Simulation summary

HSE06-D3(BJ)//r2SCAN+rVV10 run on Si(100)-(2×1) passivated with one Cl per dimer atom (two per dimer), etch step (*Si)2SiCl2 + Cl(g) → (*Si)SiCl3 + *Si• (Cl• breaking the Si-Si back bond; once the site has reacted with 1 Cl2), surface area of 1.18 nm² per cell (remark: this method missed its lab check on barriers; includes the strain of a crowded layer; semilocal DFT tends to lower or remove radicals' barriers; the path was followed in a higher electronic state; the saddle may be that of another motion) finished: activation energy from the adsorbed state = 0.14 eV, backward reaction barrier = 2.38 eV
RPBE//r2SCAN+rVV10 run on α-cristobalite SiO2(101) surface with 4.9 single silanols/nm², etch step (*O)SiF3 + H2O(g) → *OH + SiF3(OH)(g) (H2O breaking the last Si-O back bond), simulation cell of 1.63 nm² (remark: r2SCAN+rVV10 missed its lab check on barriers) finished: activation energy from the adsorbed state = 1.45 eV, ΔE‡ measured from the separated reactants = 1.31 eV, transition-state energy relative to the adsorbed products = 1.48 eV